Simulation summary

As measured, undoped GaCuO2 (delafossite) has an optical gap of 3.6 eV (direct absorption edge). At the PBE level, a neutral O vacancy in 2H-GaCuO2 (space group P63/mmc) (32-atom cell) shows a calculated widest gap near the Fermi level of 1.152 eV and a calculated gap between filled and empty levels of 1.152 eV.

According to PBEsol, an In-on-Cd substitution (InCd) in a sheet of CdCl₂ (with 14.3% indium) has a calculated widest gap near the Fermi level of 2.579 eV and a calculated gap between filled and empty levels of 0.250 eV.

At the HSE06 level, a Pb-on-In substitution (PbIn) (next to 1 As and 3 P) in trigonal As₂In₆P₃Sb (space group P31m, no. 157) (with 5.56% lead) shows a calculated widest gap near the Fermi level of 0.319 eV and a largest spin moment on one atom of 0.049 μB.

According to PBE, trigonal NaS (space group P31m, no. 157) has a calculated widest gap near the Fermi level of 0.883 eV and a calculated gap between filled and empty levels of 0.883 eV.

At the PBE level, Cl substituting for Se (site 1 of 4) in a sheet of Sb3GaSe4Te2 (1 in 8) (remark: doubtful: the moment doesn't fit the electron count, so bands are partly filled on this k-mesh) shows a calculated widest gap near the Fermi level of 0.402 eV and a calculated gap between filled and empty levels of 0.000 eV.

According to HSE06, a nanosheet of ILuPTl has a calculated widest gap near the Fermi level of 2.916 eV and a calculated gap between filled and empty levels of 2.916 eV.

At the r²SCAN+D3(BJ) level, monoclinic BiSb₅Se₃Te₆ (space group Cm, no. 8) shows a calculated widest gap near the Fermi level of 0.259 eV and a calculated gap between filled and empty levels of 0.259 eV.

At the GFN1-xTB (tight binding) level, the neutral S vacancy (VS) (site 5 of 5) in trigonal Mo₂S₅Se₃W₂ (space group P3m1, no. 156) (supercell size: 36 atoms) (remark: doubtful: it relaxed to a cell whose proportions differ from the given one's by over 8%) shows a calculated widest gap near the Fermi level of 0.497 eV and a calculated gap between filled and empty levels of 0.497 eV.